First-principles data

TiFeAs (P-62m, #189); DFT-r2SCAN; mean Bader charge on titanium atoms: 1.37 e; mean Bader charge on iron atoms: -0.01 e; mean Bader charge on arsenic atoms: -1.36 e